Within PBEsol, Cr grain-boundary diffusion in the (10-12)[1-210] symmetric tilt GB of HCP Ru (remark: the same calculation in r2SCAN missed its lab check) is found to have an excess energy of Cr on a substitutional site over the most favorable Cr configuration there of 0.00 eV, an excess energy of the Cr_Ru–V_Ru defect complex over the most favorable Cr state there of 1.71 eV and a Cr interstitial(cy) energy relative to the Cr ground-state configuration there of 3.32 eV.